crystal & symmetry & functional & formation energy [eV/atom] & experimental value \\
\hline
Sc$_2$CaSrO$_5$ & P4/mmm, No. 123 & r2SCAN & -3.33 & - \\
ThMn2Ni3 & Cmmm & r2SCAN & -0.30 & - \\
Co$_4$Eu$_2$GeP$_3$ & P4mm, No. 99 & r2SCAN & -0.79 & - \\
Pd$_{12}$Co$_4$S$_7$ & I-43m, No. 217 & r2SCAN & -0.27 & - \\
Al$_5$Au$_2$Mg$_3$ & C2/m, No. 12 & r2SCAN & -0.21 & - \\
Sc2TiSi & P42/n & r2SCAN & -0.46 & - \\
Ag$_2$FeMg & Cmcm, No. 63 & r2SCAN & -0.05 & - \\
Mg$_3$SbN & P6$_3$/mmc, No. 194 & r2SCAN & -0.60 & - \\
Zr$_2$CuN$_3$ & R-3m, No. 166 & r2SCAN & -1.37 & - \\
TaCoSi2 & P1 & r2SCAN & -0.48 & - \\
Al$_3$SbO$_6$ & P-3, No. 147 & r²SCAN+rVV10 & -2.88 & - \\
Ge$_2$TaO$_6$ & P2$_1$/c, No. 14 & r2SCAN & -2.21 & - \\
Cu$_2$SiO$_5$ & P-1, No. 2 & r2SCAN & -1.44 & - \\
Fe$_8$V$_2$ZrSc$_4$ & I4$_1$/a, No. 88 & r2SCAN & -0.15 & - \\
NiCo$_{14}$ & P4$_2$/mnm, No. 136 & r2SCAN & 0.06 & - \\
GaScO & Pc, No. 7 & r2SCAN & -2.29 & - \\
Ru$_3$La$_2$Ge & R-3m, No. 166 & PBEsol & -0.35 & - \\
Rh$_3$ScO$_6$ & P2$_1$/c, No. 14 & r2SCAN & -1.61 & - \\
BePt$_4$Pd$_6$Co$_4$ & I4/mmm, No. 139 & r2SCAN & -0.15 & - \\
InCu$_6$ & R-3m, No. 166 & r2SCAN & 0.00 & - \\
NbBiSrO$_5$ & P2$_1$/c, No. 14 & r2SCAN & -2.56 & - \\
Sc2Ti2O7 & C2/m & r2SCAN & -3.51 & - \\
Ga$_5$CaSi$_3$ & C2/m, No. 12 & r2SCAN & -0.09 & - \\
Y2NiBC2 & P4/nmm & r2SCAN & -0.44 & - \\
Au$_3$Ni$_2$Y & F-43m, No. 216 & r2SCAN & -0.46 & - \\
VBiSiO$_6$ & P2$_1$/c, No. 14 & r²SCAN+rVV10 & -2.35 & - \\
Cr$_3$NaO$_8$ & P2$_1$/c, No. 14 & r²SCAN+U & -1.88 & - \\
NbNF$_2$ & P2$_1$/c, No. 14 & r²SCAN+rVV10 & -2.43 & - \\
SnCu$_2$PS$_4$F & P2$_1$/c, No. 14 & r²SCAN+rVV10 & -0.69 & - \\
ScB$_3$S$_6$ & P2/m, No. 10 & r²SCAN+rVV10 & -0.75 & - \\
MoCaO$_3$ & P2$_1$/m, No. 11 & r²SCAN+rVV10 & -2.65 & MoCaO3 (Pnma): formation enthalpy = -296 kcal/mol, or -2.57 eV/atom (298 K) \\
Co$_2$Sr$_3$O$_5$Br$_2$ & Cmce, No. 64 & HSE06+D3 & -2.22 & - \\